Simulation summary

## cyclo[CH2CH2CHCHCH] on Si-terminated ZrSi2(021) (c < a < b)
rev-vdW-DF2 results
adsorbate net charge from Bader charge analysis: -0.67 e
work function change upon adsorption at one adsorbate per 0.92 nm²: -0.71 eV
maximum harmonic vibrational wavenumber of the adsorbate: 3109 cm-1

## bare α-quartz SiO2(0001), closed by siloxane bridges, band of the antisymmetric C-H stretch of CH3 bonded to N (the lower in wavenumber of 2 such; 2 modes per cell) at the reacting site after the step SiMe3(NMe2) → SiMe3* + NMe2*, 1.4 nm² cell
rev-vdW-DF2 results
remark: such values missed their lab check in r2SCAN+rVV10; the product may have lower forms
ω_harm (intensity-weighted mean): 2934 cm-1

## the reaction H2O2* → 2 OH* on Rh(111) precovered with 1.9 (EtCp) per nm², 1.57 nm² cell
r²SCAN+rVV10//rev-vdW-DF2 results
remark: not checked against measurements; the slab's lower magnetic state isn't used
reaction energy at infinite separation of the adsorbed species: -3.19 eV

## amorphous 10:1:1 indium-gallium-zinc oxide, Zn atom (bonded to 5 O; to 4 O without the defect; 3.19 Å from the defect) at an O vacancy with one H 2.5 Å away (charge -1; as H on metal; the missing O was bonded to 3 In and 1 Ga; the metals nearest to the vacant site are Ga at 1.6 Å, In at 2.1 Å, In at 2.2 Å, In at 2.4 Å and In at 3.6 Å)
LAK on r²SCAN geometries results
remark: such values missed their lab check; a learned potential made the glass; the structure isn't a minimum in HSE06; metals trap two of the electrons, and in HSE06 such forms are almost never as stable as charge +1
⁶⁷Zn quadrupolar coupling constant C_Q: 25.4 MHz

## all-amorphous Al2O3-on-SiO2 stack, O atom (bonded to 1 Si at 1.69 Å and 2 Al at 1.85 to 1.94 Å; 4.7 Å from the defect's centre; 0.8 Å into the amorphous Al2O3 from the interface) at an O vacancy (charge +1; spin moment 1 μB; 2.6 Å into the amorphous Al2O3 from the interface) in a stack
PBEsol ΔSCF on HSE06 geometries results
remark: atoms' shifts narrowly missed their lab check; one small model of the interface
initial-state (IS) core-level shift ΔEIS of O 1s, with the mean binding energy inside the defect-free amorphous Al2O3 taken as zero: 1.67 eV
final-state shift ΔEFS(O 1s) vs. the mean line inside a-Al2O3 without the defect: 0.03 eV

## MgO (Fm-3m), Os on Mg's site, charge +3, spin 3/2, about Oh symmetry, nucleus: Os with 6 O at 1.96 to 1.97 Å, part of the defect and with the most spin
DD-PBE0 on HSE06 geometries results
remark: transition-metal guests' couplings missed their lab check; the orbital term is left out, and may be large; the isotropic part lacks core polarization
dipolar hyperfine coupling constant T of ¹⁸⁹Os (A∥ = A_iso + 2T): 0.00 MHz

## moly disilicide (MoSi2) (I4/mmm, no. 139), Be diffusion via vacancies, occupying the Si lattice site, associated with a missing Si atom
PBEsol on r²SCAN geometries results
remark: not checked against measurements; may not be converged with the cell's size
vacancy–solute binding energy, positive for attraction: -0.46 eV

## all-amorphous Hf0.5Zr0.5O2-on-SiO2 stack, Si atom (bonded to 4 O at 1.60 to 1.65 Å; 3.4 Å from the defect's centre; 2.3 Å into the amorphous SiO2 from the interface) at interstitial H (charge +1; 2.0 Å into the amorphous SiO2 from the interface) in a stack
HSE06 ΔSCF results
remark: atoms' shifts narrowly missed their lab check; one small model of the interface; the frozen core made Si's shifts 12% too large in test molecules; not converged with the cell's size
Si 2p binding energy shift relative to the average inside the defect-free amorphous SiO2: 0.17 eV

## amorphous ternary oxide containing indium and zinc in a mole ratio of 1 to 5, Zn atom (bonded to 4 O; 2.37 Å from the defect) at interstitial H (charge +1; as a hydroxyl; nearest metals Zn at 2.2 Å, Zn at 2.4 Å, Zn at 2.4 Å, Zn at 2.7 Å and In at 2.7 Å)
LAK on r²SCAN geometries results
remark: such values missed their lab check; a learned potential made the glass; includes a lasting rearrangement of the glass
⁶⁷Zn quadrupolar coupling constant C_Q: 16.4 MHz

## elementary step H2O* → OH* + H* on the Al/Cu-terminated θ-CuAl2(101) surface
r²SCAN+rVV10//rev-vdW-DF2 results
remark: not checked against measurements
reaction energy at infinite separation of the adsorbed species: -1.12 eV

## amorphous In-Ga-Zn oxide (In:Ga:Zn = 2:1:3), O atom (bonded to 2 Ga and 1 Zn; 3.57 Å from the defect) at interstitial H (charge -1; as a hydroxyl; nearest metals Zn at 2.4 Å, Ga at 2.5 Å, Ga at 2.5 Å, Ga at 2.6 Å and Zn at 3.3 Å)
LAK on r²SCAN geometries results
remark: such values missed their lab check; a learned potential made the glass; metals trap two of the electrons, and in HSE06 such forms are almost never as stable as charge +1; includes a lasting rearrangement of the glass
¹⁷O quadrupole coupling constant (C_Q): 4.21 MHz

## ZrSiO4 (I41/amd), vacancy of O next to interstitial H, charge 0, spin 1/2, about Cs symmetry, nucleus: O with 1 Si at 1.63 Å and 2 Zr at 2.18 to 2.20 Å, 2.18 Å from the atom with the most spin
DD-PBE0 on HSE06 geometries results
remark: this charge is never the stable one; the sign means little, as η is near 1
CQ(¹⁷O): 2.91 MHz

## clean Ru(0001), ordered monolayer of the phosphonic acid C18H39O3P (R-PO(OH)2 → RPO3H* + ½ H2, R = octadecyl), 4.54 molecules/nm², 2 per cell
BEEF-vdW on rev-vdW-DF2 geometries results
remark: not checked against measurements
SAM formation energy per molecule vs the unfunctionalized surface and gas-phase precursor (negative if exothermic): -2.47 eV
bare-substrate work function: 5.23 eV

## clean (0001) surface of the β polymorph of Si3N4, band of the Si-N stretch of N bonded to two C and Si (mixed with the symmetric N-C stretch of CH3 bonded to N; one mode per cell) at the reacting site after the step SiMe3(NMe2) → SiMe3* + NMe2*, in-plane cell area of 1.5 nm²
PBEsol results
remark: not checked against measurements; the product may have lower forms; rough, from few k-points
integrated IR absorption intensity per cell, summed over both in-plane polarisations: 72 km/mol

## W2C (P-31m), Cr on W's site
r²SCAN results
q_Bader(Cr): 0.97 e
Cr magnetic moment: 2.30 Bohr magnetons
relaxation volume ΔV_rel: -2.0 Å³
nearest Cr–C separation: 2.04 angstrom

## Hf segregant at the Ti-terminated Rh(111)/TiN(111) coincidence interface, 1.00 nm² of interface per solute atom, surface cell ratio 16:13, relative rotation 13.9°, residual TiN strain -0.4% / -0.4%
RPBE results
remark: not checked against measurements; an idealized interface, with no sites tried inside the TiN
E_seg,min (from a bulk Rh substitutional site, negative if bound): 0.02 eV